triclinic calcium manganese diphosphate (space group P-1), (100) slab, O-terminated, with O beneath by r²SCAN+U => local magnetic moment of the topmost Mn atoms 4.20 μB
tetragonal Mn1 P2 Pd7 (space group I4/mmm), (103) slab, terminated by half a plane of Pd, with Pd and Pd beneath by r2SCAN meta-GGA => local magnetic moment of the topmost Mn atoms 4.30 μB
cubic Co2 Nb1 Sn1 (space group Fm-3m), (110) slab, Co2 Nb1 Sn1-terminated, with Co2 Nb1 Sn1 beneath by r2SCAN meta-GGA => local magnetic moment of the topmost Co atoms 1.35 μB
monoclinic Cr3 In2 O8 (space group C2/m), (110) slab, O-terminated, with O and In beneath by r2SCAN meta-GGA => local magnetic moment of the topmost Cr atoms 1.53 μB
trigonal Ca1 F6 Sr1 V1 (space group P-31c), (10-10) slab, terminated by Ca (out of CaVF2), with 2 F, VF2 (out of CaVF2) and 2 F beneath by r²SCAN+U => local magnetic moment of the topmost V atoms 2.26 μB
orthorhombic Cu1 Gd2 Rb1 S4 (space group Cmcm), (001) slab, terminated by half a plane of RbCuS, with S beneath by r2SCAN meta-GGA => local magnetic moment of the topmost Gd atoms 6.95 μB
L12 VPd3, (110) slab, terminated by half a plane of VPd, with 2 Pd beneath by r2SCAN meta-GGA => local magnetic moment of the topmost V atoms 2.19 μB
orthorhombic B6 Cr1 Sc2 (space group Pbam), (100) slab, B-terminated, with half a plane of B and Sc beneath by r2SCAN meta-GGA => local magnetic moment of the topmost Cr atoms 1.04 μB
antiperovskite Mn3IrN (space group Pm-3m), (110) surface, ending in half a plane of Mn over MnIrN by r2SCAN meta-GGA => local magnetic moment of the topmost Mn atoms 3.64 μB
orthorhombic B10 Ce2 Ni1 (space group Pbam), (201) slab, terminated by 2 B, with B beneath by r2SCAN meta-GGA => local magnetic moment of the topmost Ce atoms 0.75 μB
monoclinic C6H8MnO4 (space group C2/c), (010) slab, MnH2O2-terminated, with 2 H beneath by r²SCAN+rVV10 => local magnetic moment of the topmost Mn atoms 4.04 μB
monoclinic Mn1 O6 Si2 Zn1 (space group C2/c), (110) slab, O-terminated, with Mn beneath by r²SCAN+U => local magnetic moment of the topmost Mn atoms 4.02 μB
Mn2CrSe6 (space group C2/m), (20-1) surface, ending in 3 Se over Mn2Cr by r²SCAN+rVV10 => local magnetic moment of the topmost Mn atoms 3.22 μB, local magnetic moment of the topmost Cr atoms 2.77 μB
hexagonal cesium manganese triiodide (space group P6_3/mmc), (10-10) slab, CsI-terminated, with 2 I beneath by r²SCAN+U+rVV10 => local magnetic moment of the topmost Mn atoms 4.60 μB
hexagonal La5 Pb3 (space group P6_3/mcm), (10-11) slab, La-terminated, with Pb beneath by r2SCAN meta-GGA => local magnetic moment of the topmost La atoms 0.29 μB
monoclinic Cr1 Se6 Ta2 (space group C2/m), (10-1) slab, terminated by half a plane of Se, with Se, Ta, half a plane of Se and Cr beneath by r²SCAN+rVV10 => local magnetic moment of the topmost Cr atoms 2.73 μB
MgFeCrO4 (space group Imma), (101) surface, ending in half a plane of Fe over Mg by r²SCAN+U => local magnetic moment of the topmost Fe atoms 3.21 μB
triclinic ordered W0.5Mo0.5O2 (space group P-1), (01-1) slab, terminated by 2 O, with WMo beneath by r2SCAN meta-GGA => local magnetic moment of the topmost Mo atoms 0.44 μB
monoclinic Ba2 Mn1 O7 Si2 (space group C2/c), (110) slab, O-terminated, with O and BaSi beneath by r²SCAN+U => local magnetic moment of the topmost Mn atoms 4.04 μB
orthorhombic Cu1 Ir1 O4 (space group Cmmm), (100) slab, O-terminated, with CuIrO2 beneath by r2SCAN meta-GGA => local magnetic moment of the topmost Cu atoms 0.53 μB, local magnetic moment of the topmost Ir atoms 0.20 μB
trigonal Cr1 Cu2 Ga1 O4 (space group P-3m1), (10-10) slab, CuO2-terminated, with GaCr beneath by r²SCAN+U => local magnetic moment of the topmost Cr atoms 2.37 μB
Sc5Te4 (space group I4/m), (110) surface, ending in Te over Sc by r²SCAN+rVV10 => local magnetic moment of the topmost Sc atoms 0.54 μB
orthorhombic chromium(V) fluoride (space group Pbcm), (100) slab, F-terminated, with 2 F beneath by r²SCAN+U+rVV10 => local magnetic moment of the topmost Cr atoms 0.83 μB
tetragonal Cu1 Ni3 (space group P4/mmm), (100) slab, terminated by half a plane of Ni, with NiCu beneath by r2SCAN meta-GGA => local magnetic moment of the topmost Ni atoms 0.79 μB